Al4NPAs2 (space group Cm) | PET-OMat-S (machine-learned potential) | volume: 19 Å³/atom
CoCu₃ (space group Cmmm), +1.5% biaxial strain in the (001) plane | MEAM (force field) | energy relative to the unstrained cell: 4.297 meV/atom | mean in-plane stress, positive in tension: 3.855 GPa
Al₂Ga₄P₃As₃ (space group P1), -3% uniaxial strain along [010], other dimensions held | r2SCAN meta-GGA | hole mass (harmonic mean over directions): 0.236 m_e | energy relative to the unstrained cell: 9.831 meV/atom | uniaxial stress, positive in tension: -4.981 GPa
AlB₅N₆ (space group R32) | GFN1-xTB (tight binding) | volume: 10 Å³/atom